formula  system  theory  net spin on all the Mg atoms [electrons]  net spin on all the O atoms [electrons]  net spin on all the Pd atoms [electrons]
periclase (MgO)  substitutional Pd impurity at the Mg site (Pd$_{\mathrm{Mg}}$), charge 0, spin 1, about Oh symmetry  r²SCAN on HSE06 geometries  0.02  0.67  1.31